First-principles data

## clean NiAl(110), surface Ni atom (bonded to 6 Al and 3 Ni, and to S of the adsorbate; 0.2 Å below the adsorbate-free surface's top heavy atom; one of 2 alike) beside reacted SF4 (split into S (on Al and Ni), 2 × F (on Al and Ni) and 2 × F (on Al)), θ = 1.08 nm⁻²
RPBE ΔSCF on r2SCAN+rVV10 geometries results
remark: its lab check passed, but had no case like this; other products may be lower
Fermi-referenced Ni 2p3/2 XPS binding energy calibrated to a single measured peak: 852.67 eV
Ni 2p3/2 relative binding energy (substrate line set to zero): -0.20 eV

## bare NiSi(010), in the setting Pnma, whose b is the shortest axis, surface Ni atom (bonded to 5 Si, and to Se of the adsorbate; level with the adsorbate-free surface's top heavy atom) beside reacted H2Se (split into Se (on Ni and Si) and 2 × H (on Si)), coverage 0.89 per nm²
RPBE ΔSCF on r2SCAN+rVV10 geometries results
remark: its lab check passed, but had no case like this; the thin slab distorts; the surface is metastable, as it has a lower form; its calibration, in a metal, may not carry over; other products may be lower
Fermi-referenced Ni 2p3/2 XPS binding energy calibrated to a single measured peak: 853.02 eV

## clean Ru(0001) surface, Ni atom (in C3NiO3; bonded to 3 C, and to 3 Ru of the surface) of the adsorbed product of the step Ni(CO)4 → Ni(CO)3* + CO*, θ = 0.99 nm⁻²
RPBE ΔSCF on r2SCAN+rVV10 geometries results
remark: its lab check passed, but had no case like this; its calibration, in a metal, may not carry over; the product may have lower forms; less sure for a transition metal in a compound
Fermi-referenced Ni 2p3/2 XPS binding energy calibrated to a single measured peak: 852.66 eV

## gaseous tetrakis(trifluorophosphine)nickel (Ni(PF3)4), Ni atom (bonded to 4 P), molecule in vacuo
HSE06 ΔSCF on r2SCAN+rVV10 geometries results
remark: its lab check passed, but lacked some of these elements; its calibration, in a metal, may not carry over; less sure for a transition metal in a compound
Ni 2p3/2 core-electron binding energy (CEBE) relative to vacuum after calibration to a single measured line: 862.26 eV

## clean Ni(111) surface
PBEsol ΔSCF on r2SCAN+rVV10 geometries results
remark: its calibration, in a metal, may not carry over
BE(Ni 2p3/2, bulk interior) rel. to EF, calibrated to one expt. line: 852.10 eV